Ru_Al substitutional defect at the Σ3 (112)[11̄0] symmetric tilt GB in Al₃Sc (L1_2), one solute atom per 1.64 nm² by PBEsol (remark: not checked against measurements) → segregation energy at the most stable site, relative to a substitutional site in bulk Al₃Sc (negative = favorable segregation) -0.21 eV
Mn-for-Al substitution at the Al₃Sc(111)‖3C-SiC(111) (Si-terminated) coincidence interface, substituting for Al 1.3 Å from the interface plane, one solute atom per 1.16 nm², matched at 4:13 surface cells, rotated by 13.9°, SiC strained by 4.1% and 4.1% by r²SCAN (remark: not checked against measurements; an idealized interface, with no sites tried inside the SiC) → segregation energy relative to a substitutional site in bulk Al₃Sc (negative = favorable segregation) 0.03 eV
substitutional Co on the Al site at the Al₃Sc(111)/Ru(0001) coincidence interface, one solute atom per 0.87 nm², matched at 3:13 surface cells, rotated by 16.1°, Ru strained by 2.7% and 2.7% by r²SCAN (remark: not checked against measurements; an idealized interface, with no sites tried inside the Ru) → segregation energy at the most stable site, relative to a substitutional site in bulk Al₃Sc (negative = favorable segregation) 0.04 eV